With MACE-MPA-0+D3(BJ) (machine-learned potential), we obtain for Mg3Zn3Se4O2 (R32) (remark: doubtful: the cell and its end members may not have kept one structure) an energy of mixing ΔE_mix (reference states: MgZnO2 and MgZnSe2, both in space group P-6m2) of 299.5 meV atom⁻¹.